DFT results

Calculations on an O atom (bonded to 2 In and 1 Ga; 2.72 Å from the defect) at an O vacancy holding one H (charge -1; as H on metal; the missing O was bonded to 3 In and 1 Ga; nearest metals Ga at 1.4 Å, In at 2.0 Å, In at 2.5 Å, In at 3.6 Å and Ga at 3.9 Å) in amorphous In-Ga-Zn oxide (In:Ga:Zn = 3:1:1) with r2SCAN meta-GGA (remark: not checked against measurements; a learned potential made the glass; metals trap two of the electrons, and in HSE06 such forms are almost never as stable as charge +1; without the cell's charged background, about 0.2 eV higher per unit of positive charge; with the core hole its sign may differ) yield an initial-state ΔBE(O 1s) vs. the O mean in the defect-free film of -0.15 eV and a defect-induced initial-state shift in the O 1s binding energy of the same atom of -0.10 eV. With r2SCAN meta-GGA, we obtain for an O atom (bonded to 1 In, 2 Ga and 1 Zn; 3.65 Å from the defect) at an O vacancy holding two H (charge +2; as one H on metal and a hydroxyl; the missing O was bonded to 1 Ga and 3 Zn; nearest metals Zn at 1.8 Å, Zn at 1.9 Å, Zn at 2.7 Å, Ga at 3.1 Å and In at 3.4 Å) in amorphous InGaZnO4 (remark: not checked against measurements; a learned potential made the glass; without the cell's charged background, about 0.2 eV higher per unit of positive charge; with the core hole its sign may differ) an initial-state ΔBE(O 1s) vs. the O mean in the defect-free film of 0.51 eV and a defect-induced initial-state shift in the O 1s binding energy of the same atom of 0.09 eV. Calculations on an O atom (bonded to 2 In and 1 Zn; to 2 In and 2 Zn without the defect; 2.92 Å from the defect) at an O vacancy holding two H (charge +2; as one H on metal and a hydroxyl; the missing O was bonded to 2 In and 1 Ga; nearest metals Ga at 1.7 Å, In at 2.1 Å, Zn at 3.2 Å, In at 3.3 Å and Zn at 3.4 Å) in non-crystalline In–Ga–Zn oxide with [In]:[Ga]:[Zn] = 5:1:6 with r2SCAN meta-GGA (remark: not checked against measurements; a learned potential made the glass; without the cell's charged background, about 0.2 eV higher per unit of positive charge; with the core hole its sign may differ) yield an initial-state ΔBE(O 1s) vs. the O mean in the defect-free film of -0.03 eV and a defect-induced initial-state shift in the O 1s binding energy of the same atom of -0.38 eV. Calculations on an O atom (bonded to 1 In and 3 Zn; 2.96 Å from the defect) at interstitial H (charge -1; as H on metal; nearest metals Zn at 1.7 Å, In at 1.8 Å, Zn at 2.7 Å, Zn at 2.8 Å and Zn at 2.8 Å) in amorphous In-Zn oxide (In:Zn = 1:1) with r2SCAN meta-GGA (remark: not checked against measurements; a learned potential made the glass; usually not the lowest form at this charge; without the cell's charged background, about 0.2 eV higher per unit of positive charge; with the core hole its sign may differ) yield an initial-state ΔBE(O 1s) vs. the O mean in the defect-free film of 0.25 eV and a defect-induced initial-state shift in the O 1s binding energy of the same atom of -0.14 eV. Calculations on an O atom (bonded to 3 Ga; 2.99 Å from the defect) at an O vacancy (charge 0; the missing O was bonded to 3 Ga; nearest metals Ga at 1.3 Å, Ga at 1.7 Å, Ga at 2.4 Å, Ga at 3.3 Å and Ga at 3.7 Å) in amorphous Ga2O3 with r2SCAN meta-GGA (remark: not checked against measurements; a learned potential made the glass; with the core hole its sign may differ) yield an initial-state ΔBE(O 1s) vs. the O mean in the defect-free film of -0.42 eV and a defect-induced initial-state shift in the O 1s binding energy of the same atom of -0.02 eV. With r2SCAN meta-GGA, we obtain for an O atom (bonded to 1 In and 2 Ga; 3.51 Å from the defect) at interstitial H (charge -1; as a hydroxyl; nearest metals Ga at 2.5 Å, In at 2.6 Å, Ga at 2.7 Å, Ga at 3.0 Å and Ga at 3.1 Å) in amorphous ternary oxide containing indium and gallium in a mole ratio of 1 to 5 (remark: not checked against measurements; a learned potential made the glass; metals trap two of the electrons, and in HSE06 such forms are almost never as stable as charge +1; without the cell's charged background, about 0.2 eV higher per unit of positive charge; with the core hole its sign may differ) an initial-state ΔBE(O 1s) vs. the O mean in the defect-free film of -0.40 eV and a defect-induced initial-state shift in the O 1s binding energy of the same atom of -0.15 eV. Calculations on an O atom (bonded to 2 In, 1 Ga and 1 Zn; to 2 In and 1 Ga without the defect; 2.58 Å from the defect) at an O vacancy holding one H (charge +1; as H on metal; the missing O was bonded to 2 In, 1 Ga and 1 Zn; nearest metals Zn at 1.8 Å, In at 2.0 Å, In at 2.1 Å, Ga at 2.8 Å and Ga at 3.5 Å) in amorphous In-Ga-Zn oxide (In:Ga:Zn = 3:1:2) with r2SCAN meta-GGA (remark: not checked against measurements; a learned potential made the glass; without the cell's charged background, about 0.2 eV higher per unit of positive charge; with the core hole its sign may differ) yield an initial-state ΔBE(O 1s) vs. the O mean in the defect-free film of 0.00 eV and a defect-induced initial-state shift in the O 1s binding energy of the same atom of 0.18 eV. Calculations on an O atom (bonded to 2 In and 1 Ga; 2.95 Å from the defect) at interstitial H (charge -1; as H on metal; nearest metals Ga at 1.7 Å, Zn at 1.7 Å, In at 3.0 Å, Ga at 3.0 Å and In at 3.2 Å) in non-crystalline In–Ga–Zn oxide with [In]:[Ga]:[Zn] = 2:2:1 with r2SCAN meta-GGA (remark: not checked against measurements; a learned potential made the glass; usually not the lowest form at this charge; includes a lasting rearrangement of the glass; without the cell's charged background, about 0.2 eV higher per unit of positive charge; with the core hole its sign may differ) yield an initial-state ΔBE(O 1s) vs. the O mean in the defect-free film of -0.16 eV and a defect-induced initial-state shift in the O 1s binding energy of the same atom of -0.28 eV. Calculations on an O atom (bonded to 4 Zn; to 3 Zn without the defect; 2.48 Å from the defect) at interstitial H (charge +1; as a hydroxyl; nearest metals Zn at 2.4 Å, Zn at 2.6 Å, Zn at 2.6 Å, Zn at 2.6 Å and Zn at 2.7 Å) in amorphous ternary oxide containing gallium and zinc in a mole ratio of 1 to 5 with r2SCAN meta-GGA (remark: not checked against measurements; a learned potential made the glass; without the cell's charged background, about 0.2 eV higher per unit of positive charge; with the core hole its sign may differ) yield an initial-state ΔBE(O 1s) vs. the O mean in the defect-free film of -0.23 eV and a defect-induced initial-state shift in the O 1s binding energy of the same atom of 0.49 eV. With r2SCAN meta-GGA, we obtain for an O atom (bonded to 3 In and 1 Zn; 2.81 Å from the defect) at an O vacancy holding two H (charge +2; as one H on metal and a hydroxyl; the missing O was bonded to 2 In and 2 Zn; nearest metals Zn at 1.9 Å, In at 2.2 Å, In at 2.2 Å, Zn at 2.6 Å and Zn at 3.5 Å) in non-crystalline In–Ga–Zn oxide with [In]:[Ga]:[Zn] = 2:1:1 (remark: not checked against measurements; a learned potential made the glass; without the cell's charged background, about 0.2 eV higher per unit of positive charge; with the core hole its sign may differ) an initial-state ΔBE(O 1s) vs. the O mean in the defect-free film of 0.32 eV and a defect-induced initial-state shift in the O 1s binding energy of the same atom of 0.22 eV. With r2SCAN meta-GGA, we obtain for an O atom (bonded to 3 In and 1 Zn; 3.03 Å from the defect) at an O vacancy holding one H (charge -1; as H on metal; the missing O was bonded to 2 In and 2 Ga; nearest metals In at 2.0 Å, In at 2.3 Å, Ga at 2.3 Å, Ga at 2.3 Å and In at 2.9 Å) in amorphous In-Ga-Zn oxide (In:Ga:Zn = 3:2:1) (remark: not checked against measurements; a learned potential made the glass; it may ionize in a larger cell; metals trap two of the electrons, and in HSE06 such forms are almost never as stable as charge +1; without the cell's charged background, about 0.2 eV higher per unit of positive charge; with the core hole its sign may differ) an initial-state ΔBE(O 1s) vs. the O mean in the defect-free film of 0.23 eV and a defect-induced initial-state shift in the O 1s binding energy of the same atom of 0.09 eV. Calculations on an O atom (bonded to 2 In, 1 Ga and 1 Zn; 3.15 Å from the defect) at interstitial H (charge -1; as a hydroxyl; nearest metals In at 2.3 Å, Zn at 2.5 Å, In at 2.6 Å, Zn at 2.8 Å and In at 2.9 Å) in non-crystalline In–Ga–Zn oxide with [In]:[Ga]:[Zn] = 4:2:3 with r2SCAN meta-GGA (remark: not checked against measurements; a learned potential made the glass; metals trap two of the electrons, and in HSE06 such forms are almost never as stable as charge +1; includes a lasting rearrangement of the glass; without the cell's charged background, about 0.2 eV higher per unit of positive charge; with the core hole its sign may differ) yield an initial-state ΔBE(O 1s) vs. the O mean in the defect-free film of 0.57 eV and a defect-induced initial-state shift in the O 1s binding energy of the same atom of 0.32 eV.